Formula & Symmetry & Theory & Remark & Energy relative to the I-42d structure [meV/atom] \\
\hline
AgGaSe2 & Pmn21 & HSE06 hybrid DFT & doubtful: it includes the strain energy of another functional's geometry & 93.95 \\